Simulation summary

compound  space group  functional  remark  result
LiBi3O3SICl  P21/m  r2SCAN+rVV10  with spin-orbit coupling  energy above competing phases 48 meV/atom
Bi7Se11  R-3m  r2SCAN+rVV10  -  energy above competing phases 39 meV/atom; states at Fermi level 0.22 per eV per atom
CuMg30InV16O72  P3  r²SCAN  -  energy above competing phases 81 meV/atom; cohesive energy 5.53 eV/atom
Na23Nb8O32  Cm  r²SCAN  -  energy above competing phases 23 meV/atom
HfZr3TiTcSe12  P1  r2SCAN+rVV10  -  energy above competing phases 55 meV/atom
Nb7Ir22Zn7  C2/m  r²SCAN  -  energy above competing phases 38 meV/atom; cohesive energy 6.44 eV/atom; states at Fermi level 0.30 per eV per atom
ScTi36Si17N18  P-6m2  r²SCAN  -  energy above competing phases 88 meV/atom
C40 titanium disilicide  -  r²SCAN  -  energy above competing phases 38 meV/atom; states at Fermi level 0.39 per eV per atom
LiTa3Os4  I4/mmm  r²SCAN  -  energy above competing phases -43 meV/atom; states at Fermi level 0.13 per eV per atom
CaCoPt4AuSn  P4/mmm  r²SCAN  with spin-orbit coupling  energy above competing phases 146 meV/atom
Sc12Hf11WN24  P-3m1  r²SCAN  -  energy above competing phases 28 meV/atom; states at Fermi level 0.19 per eV per atom
Fe2Co3Ga  P-3m1  r²SCAN  -  energy above competing phases 5 meV/atom
NaLi5Ga7AlSb2Te12  P1  r²SCAN  -  energy above competing phases 19 meV/atom
K3Au  Cmcm  r2SCAN+rVV10  -  energy above competing phases 27 meV/atom; states at Fermi level 0.34 per eV per atom
ZrBi2  Pnma  r2SCAN+rVV10  with spin-orbit coupling  energy above competing phases 33 meV/atom
ScPtP  P-62m  r²SCAN  -  energy above competing phases 21 meV/atom; states at Fermi level 0.13 per eV per atom
Na7Mg8CdOF23  Pm  r2SCAN+rVV10  -  energy above competing phases 31 meV/atom
InGaO3  Pnma  r²SCAN  -  energy above competing phases 58 meV/atom
Ti2Os3Si  Immm  r²SCAN  -  energy above competing phases 23 meV/atom; states at Fermi level 0.07 per eV per atom
SnSiO3  P2/c  r²SCAN  with spin-orbit coupling  energy above competing phases 41 meV/atom
V2O5  P4/n  r2SCAN+D4  -  energy above competing phases -67 meV/atom
Ti4Au4C3  R-3m  r²SCAN  -  energy above competing phases 36 meV/atom; cohesive energy 5.66 eV/atom; states at Fermi level 0.39 per eV per atom
Li3CuGa2Al2Ge8N16  P1  r²SCAN  -  energy above competing phases 14 meV/atom
La2IrI2  R-3m  r²SCAN  with spin-orbit coupling  energy above competing phases 140 meV/atom
Zn20Ge2Si18AsN39  P1  r²SCAN  -  energy above competing phases 53 meV/atom; cohesive energy 4.73 eV/atom
Ba2NiPtO6  P21/m  r2SCAN+U  -  energy above competing phases 6 meV/atom
ZnIn10Al8SiP20  P1  r2SCAN+rVV10  -  energy above competing phases 12 meV/atom
Si6O11S2  C2  r²SCAN  -  energy above competing phases 42 meV/atom
Rb32AcTi7O31F  P1  r2SCANh  -  energy above competing phases 20 meV/atom
CsPd14AgBS2  P1  r²SCAN  -  energy above competing phases 66 meV/atom; cohesive energy 4.08 eV/atom; states at Fermi level 0.72 per eV per atom
SnTaO4  C2/c  r²SCAN  -  energy above competing phases 3 meV/atom
KSc3S5  Pnma  r2SCAN+rVV10  -  energy above competing phases 39 meV/atom